Computed values

## FrNa2P in Pmmn, As substituting for P, 1 in 8
r²SCAN results
lattice parameter a: 4.992 Å
b lattice parameter: 7.072 Å
length of lattice vector c: 7.489 Å
average distance from the dopant site to its 6 nearest neighbors: 3.003 Å
change in average atomic volume: 0.778 %

## tetragonal CuMoNb₂ in P4/mmm, no. 123
r²SCAN results
lattice parameter a: 3.258 Å
length of lattice vector c: 5.977 Å